MgO in Fm-3m, (H(i) + N(O)) complex, charge -1, spin 1/2, about Cs symmetry, nucleus: Mg with 1 H at 1.88 Å and 6 O at 2.08 to 2.19 Å, 1.88 Å from the atom with the most spin, mean of 2 alike by PBEsol on HSE06 geometries (remark: this charge is never the stable one) → CQ(²⁵Mg) -1.69 MHz, Voronoi spin population of the atom 0.002 electrons